| formula | space group | case | method | result | measured |
|---|---|---|---|---|---|
| A-type Lu₂O₃ | - | - | HSE06@PBE | computed band gap 5.77 eV | Lu2O3 (cubic, Ia-3): band gap 5.8 eV |
| monoclinic ordered Sn₀.₅Si₀.₅O₂ | No. 3 | pressurized to 1.5 GPa | MACE-MPA-0 (machine-learned potential) | volume 14.2 Å³ per atom | - |
| orthorhombic ordered Sr₀.₅Ca₀.₅HfO₃ | No. 25 | - | MACE-MPA-0 (machine-learned potential) | energy of formation -3.48 eV per atom | - |
| TiMoCN | P3m1 | +1% uniaxial strain along [0001] | DFT-PBE | volume 10.4 Å³ per atom | - |
| orthorhombic ordered ZnS₀.₄Se₀.₂Te₀.₄ | No. 21 | - | DFT (LDA) | hole mass (harmonic mean over directions) 0.246 m_e | - |
| monoclinic ordered Na₀.₅Li₀.₅ScHf₂O₆ | No. 6 | - | DFT-PBEsol | mean electron mass 1.62 electron masses | - |
| ordered PtSe₁.₅Te₀.₅ | - | two-dimensional (2D) nanosheet | PBE+D3(BJ) | computed band gap 0.00 eV | - |
| hexagonal WHfS₂Te₂ | No. 187 | +0.5% isotropic strain within the (0001) plane | rev-vdW-DF2 | volume 23.6 Å³ per atom | - |
| GeSn2 | P-3m1 | at 4.5 GPa | DFT-PBE | change in volume -8.329 % | - |
| monoclinic Sr₂HfRuO₆ | No. 12 | - | DFT (LDA) | density of states within about 0.2 eV of the Fermi level 0.307 states/eV per atom; spin polarisation near the Fermi level -80.28 %; largest spin moment on one atom 1.361 μB | - |
| Rb2MnF6 | Fm-3m | +1.6% biaxial strain in the (111) plane | DFT (LDA) | net moment 0.33 μB per atom | - |
| In4Ga3AlN8 | Pm | - | AM05 | mean electron mass 0.08 electron masses | - |